First-principles data

## Nb3Se2 [I4/mmm], sheet, 3 layers
DFT (r2SCAN) results
density of states within about 0.2 eV of the Fermi level: 0.363 states/eV per atom

## SrNi5P2(010) slab [Immm], 12.9-Å-thick slab
DFT (r2SCAN) results
density of states within about 0.2 eV of the Fermi level: 0.661 states/eV per atom

## MgZrNi2, (010) film, about 10 Å thick (on the ordered crystal's own axes), with Cd for the outermost Mg
DFT (LDA) results
density of states within about 0.2 eV of the Fermi level: 0.793 states/eV per atom

## Ti6PtTe2(10-10) slab [P-62m], 6.2-Å-thick slab
HISS results
density of states within about 0.2 eV of the Fermi level: 0.758 states/eV per atom

## Ir6Al2B, (111)-oriented slab, ca. 9 Å thick, in the ordered crystal's own setting, outermost Al sites occupied by In
DFT-PBEsol results
density of states within about 0.2 eV of the Fermi level: 0.876 states/eV per atom

## Mg2Pt3Al(010) slab [Cmmm], 18.5-Å-thick slab
v2-sregTM results
density of states within about 0.2 eV of the Fermi level: 0.324 states/eV per atom

## Rh4PtAl5(110) slab [P4/mmm], 6.2-Å-thick slab
hybrid DFT (HSE06) results
density of states within about 0.2 eV of the Fermi level: 0.274 states/eV per atom

## AgCu7(100) slab [I4/mmm], 3.7-Å-thick slab
DFT-PBEsol results
remark: doubtful
density of states within about 0.2 eV of the Fermi level: 0.205 states/eV per atom

## 1T-TaTe2 [P-3m1]
N12 results
density of states within about 0.2 eV of the Fermi level: 0.617 states/eV per atom
mean Fermi velocity: 4.994 10⁵ m/s

## Mg2Sc2Cu [I4/mmm]
DFT-PBEsol results
density of states within about 0.2 eV of the Fermi level: 0.874 states/eV per atom
shear modulus (Hill average): 29.16 GPa
Young's modulus (Hill average): 74.73 GPa
elastic constant C11: 95.25 GPa
elastic constant C12: 37.87 GPa
elastic constant C13: 49.01 GPa

## Hf2Ti3CN4(110) slab [I4mm], 6.5-Å-thick slab
hybrid DFT (HSE06) results
density of states within about 0.2 eV of the Fermi level: 0.271 states/eV per atom

## VRuGa [I4mm]
DFT (r2SCAN) results
density of states within about 0.2 eV of the Fermi level: 0.470 states/eV per atom
mean Fermi velocity: 3.389 10⁵ m/s

## Fe2Co3, (0001)-oriented slab, t_film ≈ 8 Å, surface ∥ parent {111}_cubic
DFT (r2SCAN) results
density of states within about 0.2 eV of the Fermi level: 0.670 states/eV per atom
spin polarisation near the Fermi level: -58.82 %
largest spin moment on one atom: 2.911 μB

## MnFe2Ni2(0001) slab [R-3m], 12.0-Å-thick slab
r2SCAN+rVV10 results
density of states within about 0.2 eV of the Fermi level: 0.804 states/eV per atom
spin polarisation near the Fermi level: -63.31 %
largest spin moment on one atom: 3.732 μB

## In3Se4 [R-3m], two-dimensional (2D) nanosheet, 2-layer stack
r2SCAN+D3(BJ) results
density of states within about 0.2 eV of the Fermi level: 0.161 states/eV per atom

## Ba3In2Ge2(100) slab [Immm], 11.2-Å-thick slab
DFT (r2SCAN) results
density of states within about 0.2 eV of the Fermi level: 0.988 states/eV per atom

## NbW2Mo(010) slab [Immm], 6.7-Å-thick slab
AM05 results
density of states within about 0.2 eV of the Fermi level: 1.004 states/eV per atom

## Co2Pt2Cu3 [C2/m]
DFT (r2SCAN) results
density of states within about 0.2 eV of the Fermi level: 0.606 states/eV per atom
spin polarisation near the Fermi level: -47.93 %
largest spin moment on one atom: 2.059 μB

## HfZr2Ag [P4/mmm]
DFT-PBEsol results
density of states within about 0.2 eV of the Fermi level: 0.741 states/eV per atom
shear modulus (Hill average): 48.45 GPa
Young's modulus (Hill average): 127.1 GPa
elastic constant C11: 184.5 GPa
elastic constant C12: 54.40 GPa
elastic constant C13: 96.36 GPa

## HfPdAgIn [F-43m], (110) surface, 11.6 Å film
r2SCAN+rVV10 results
density of states within about 0.2 eV of the Fermi level: 0.547 states/eV per atom

## Sr3PdCu, (010)-oriented slab, ca. 8 Å thick, in the ordered crystal's own setting, outermost Sr sites occupied by Ba
DFT (r2SCAN) results
density of states within about 0.2 eV of the Fermi level: 0.735 states/eV per atom

## AgAl [P4/mmm]
DFT (r2SCAN) results
density of states within about 0.2 eV of the Fermi level: 0.323 states/eV per atom

## SrZn3(11-20) slab [R-3m], 4.3-Å-thick slab
hybrid DFT (HSE06) results
density of states within about 0.2 eV of the Fermi level: 0.698 states/eV per atom

## Hf2CrIn(110) slab [P4/mmm], 9.2-Å-thick slab
hybrid DFT (HSE06) results
density of states within about 0.2 eV of the Fermi level: 0.950 states/eV per atom